{"formula": "amorphous InGaZnO4", "case": "O atom (bonded to 2 Ga and 2 Zn at 1.82 to 2.35 Å), pristine, quenched model 5", "xc": "LAK on r²SCAN geometries", "remark": "such values missed their lab check; a learned potential made the glass; the sign means little, as η is near 1", "quadrupole coupling C_Q of ¹⁷O [MHz]": -2.73}